Calculated properties

[MS2] monoclinic MoBr2Cl2 (C2/m, monoclinic) (remark: doubtful: it includes the strain energy of another functional's geometry): ΔH_mix relative to MoBr4 (C2/m) and MoCl4 (C2/m) = -10.49 meV/atom